{"compound": "β-SiC", "system": "Bi_Si center, charge +1, no free-carrier scattering", "method": "PBEsol (partly with r²SCAN force constants) + T-matrix and Boltzmann transport", "remark": "the same calculation in r2SCAN missed its lab check on dopants that give free carriers; the defect's scattering is probably a little low; from a small supercell, whose images affect the defect strongly", "defect concentration at which κ_latt(300 K) is 10% below its defect-free value [cm⁻³]": 1.4e+18, "defect concentration at which κ_latt(300 K) is 50% below its defect-free value [cm⁻³]": 3.7e+19}
{"compound": "c-Si", "system": "Ca_i center, charge +1, spin 1/2, about C3v symmetry, nucleus: Si with 4 Si at 2.34 to 2.50 Å and 1 Ca at 2.83 Å, 2.83 Å from the atom with the most spin, mean of 3 alike", "method": "PBEsol on HSE06 geometries", "remark": "probably depends on the cell's size; the isotropic part lacks core polarization", "²⁹Si isotropic hyperfine coupling constant [MHz]": -0.71, "b(²⁹Si) (A∥ = a + 2b) [MHz]": -3.33}
{"compound": "bare monoclinic HfO2(001)", "system": "surface Hf atom (bonded to 6 O, and to C of the adsorbate; 0.8 Å below the adsorbate-free surface's top heavy atom) beside reacted AlMe3 (split into C2H6Al (on Hf and O) and CH3 (on Hf)), coverage 0.95 per nm²", "method": "HSE06 ΔSCF on r²SCAN+rVV10 geometries", "remark": "its lab check passed, but had no case like this; the surface is metastable, as it has a lower form; its calibration, in a metal, may not carry over; other products may be lower; less sure for a transition metal in a compound", "Hf 4f7/2 BE (vs. E_vac of the adsorbate-free surface, one-point calibration to experiment) [eV]": 22.17}
{"compound": "hydroxylated anatase TiO2(001) surface (4.7 terminal OH/nm²)", "system": "O atom (in C2F3O2; bonded to C; accepting an H bond from O) of the adsorbed product of the step OH* + CF3COOH → O2CCF3* + H2O, coverage 0.78 per nm²", "method": "r²SCAN ΔSCF on r²SCAN+rVV10 geometries", "remark": "its lab check passed, but had no case like this; the real surface's full reconstruction is left out; the product may have lower forms", "O 1s BE (vs. E_vac of the adsorbate-free surface, one-point calibration to experiment) [eV]": 537.61, "O 1s CLS relative to the substrate component [eV]": 1.95, "initial-state contribution to the O 1s core-level shift relative to the substrate peak [eV]": 0.26, "final-state contribution to the O 1s core-level shift relative to the substrate peak [eV]": 1.69}